Zr₃Os₂AuSb₃ (051) [Imm2] was studied in DFT-PBEsol (remark: may be polar), where its surface formation energy equals 1.7 J/m². Ho₄NiGa₁₂ [Im3̄m] was studied in DFT-r2SCAN, where its atomic volume equals 18 Å3/atom.